Simulation summary

gallium(III) phosphide (F-43m, no. 216), Ni on Ga's site at the P core of the perfect 60° dislocation, Burgers vector 1/2⟨110⟩, line along ⟨110⟩, glide plane (111), core structure: glide set, with a 5/7 ring and a single period, one defect per 15.4 Å of line; r2SCAN; distance from Ni to its nearest atom (at the core, charge +1) 2.16 Å; Löwdin charge of Ni (at the core, charge +1) 0.60 e; distance of its best site from the core's centre (charge +1) 2.9 Å; excess Voronoi volume of its best site in the clean core (charge +1) -6.5 %